Simulation summary

| formula | symmetry | system | method | remark | ΔEf [eV] |
|---|---|---|---|---|---|
| Ba8Bi5Se | I-4 | neutral Ba vacancy (9-fold site), 28-atom cell, from the pure elements | r2SCAN+SOC | doubtful: it includes the strain energy of another functional's geometry | 3.02 |
| Ti3W5 | C2/m, #12 | V_W^0 center (next to 2 Ti and 6 W), 24-atom cell, W-rich | TM | doubtful: it includes the strain energy of another functional's geometry | 3.95 |
| TiGa6 | P6_3/mmc, #194 | Ti_Ga^0 center (site 1 of 2), 28-atom cell, Ga-rich | r2SCAN meta-GGA | - | 1.33 |
| TlZnCl3 | Cc | neutral Cl vacancy (site 2 of 3), 30-atom cell, from the pure elements | DFT (PBEsol) | - | 3.33 |
| GaAlAsSb | P3m1, #156 | Al_As^0 center, 36-atom cell, from the pure elements | DFT-LDA | doubtful: it includes the strain energy of another functional's geometry | 2.21 |
| Zn2SnSe4 | P-42m, #111 | Zn_Sn^0 center, 28-atom cell, from the pure elements | DFT (PBEsol) | - | 1.36 |
| PdAu2In | I-4m2, #119 | Pd_In^0 center, 32-atom cell, from the pure elements | PET-MAD-S 1.6 (machine-learned potential) | - | 0.56 |
| CdPd3O4 | Pm-3n, #223 | V_Pd^0 center, 32-atom cell, from the pure elements | HSE06 hybrid DFT | doubtful: it includes the strain energy of another functional's geometry | 2.09 |
| Sc3MoN4 | P2/c, #13 | V_Mo^0 center, 32-atom cell, from the pure elements | TM | doubtful: it includes the strain energy of another functional's geometry | 3.38 |
| BaAg10Zn2 | P-1, #2 | V_Zn^0 center, 26-atom cell, from the pure elements | DFT (PBEsol) | - | 1.08 |
| BaIn2O4 | Fd-3m | neutral O vacancy, 28-atom cell, from the pure elements | HSE06 hybrid DFT | doubtful: it includes the strain energy of another functional's geometry | 3.95 |
| La2Zn4Al3Si | P-4m2, #115 | Si_Zn^0 center (site 2 of 3), 40-atom cell, from the pure elements | PET-MAD-S 1.6 (machine-learned potential) | - | -0.09 |